First-principles data

[vdW-DF2] vanadium sulfide V2S in P4/nmm, two-dimensional crystal, 1 layer: calculated band gap = 0.00 eV